First-principles data

Calculations on a neutral V_Ta center in TiTaNbCo9 [P4mm] (48-site supercell) with r²SCAN yield a density of states within about 0.4 eV of the Fermi energy of 0.718 states/eV per atom, a degree of spin polarisation around E_F of -83.88 %, a net spin magnetisation per cell of 30 Bohr magnetons and a largest atomic spin magnetic moment of 1.408 Bohr magnetons.
Calculations on InSbO4 [Cmmm] with SevenNet-0 (machine-learned potential) yield a volume of 12.8 Å³/atom.
With PBEsol, we obtain for a neutral N_Cr center in Cr2RhN [P-6m2] (36-atom simulation cell, with respect to the elemental phases) a ΔE_f of 3.49 eV.
Calculations on a Si_Al center (site 1 of 3) in LaScAl4 [Pmma] (1 of 16 replaced) with r²SCAN yield a cell parameter a of 5.465 Å, a b of 5.584 Å, a unit-cell parameter c of 7.861 Å, an average of the 6 shortest interatomic distances from the doping site of 2.718 Å and an atomic volume change ΔΩ/Ω_0 of -0.883 %.
With r2SCAN+SOC, we obtain for a Mg_Al center in P-Ti3AlC (1 of 8 replaced) a density of states within about 0.4 eV of the Fermi energy of 0.616 states/eV per atom.
Calculations on a Pt_Ag center in Ba4Rh2Ag [I-42d] (1 of 4 replaced) with r2SCAN+D3(BJ)+SOC yield a density of states within about 0.4 eV of the Fermi energy of 0.447 states/eV per atom.
Calculations on Cu4Zn5 [I4/mmm] with OFR2 yield a density of states within about 0.2 eV of the Fermi energy of 0.215 states/eV per atom.
With mBJ, we obtain for Hf2SiGeO8 [I-4m2] a theoretical energy gap of 7.16 eV.
With r²SCAN, we obtain for Pt2Pd5 [C2/m] a cell parameter a of 8.753 Å, a b of 3.916 Å, a unit-cell parameter c of 6.181 Å, a calculated density of 14.60 g/cc, a nearest-neighbor distance averaged over all atoms of 2.748 Å and an interaxial angle β in the conventional cell of 97.85 °.
Calculations on the (1 1 0) facet of Co3Zn [P4/mmm] (3.6 Å slab) with SOGGA yield a surface energy of 2.50 J m-2.
Calculations on Se substituting for Cl (1-fold site) in PtTeCl2 [P21/m] (1 in 16) with PBEsol+SOC (remark: doubtful: the moment doesn't fit the electron count, so bands are partly filled on this k-mesh) yield a net spin magnetisation per cell of 0.758 Bohr magnetons, a largest atomic spin magnetic moment of 0.243 Bohr magnetons and a magnitude of the largest atomic orbital magnetic moment of 0.010 Bohr magnetons.
With r²SCAN, we obtain for Ru4AuAl5 [P4/mmm] a cell parameter a of 3.039 Å, a unit-cell parameter c of 14.88 Å, a calculated density of 8.898 g/cc, a nearest-neighbor distance averaged over all atoms of 2.568 Å and a shortest interatomic distance of 2.493 Å.